Simulation summary

According to r2SCAN+rVV10, monoclinic YKRb2Cl6 (P2_1/c) has an average atomic basin volume of rubidium from Bader analysis of 28.8 Å3, an average atomic basin volume of potassium from Bader analysis of 20.4 Å3, an average atomic basin volume of yttrium from Bader analysis of 13.8 Å3 and an average atomic basin volume of chlorine from Bader analysis of 36.8 Å3.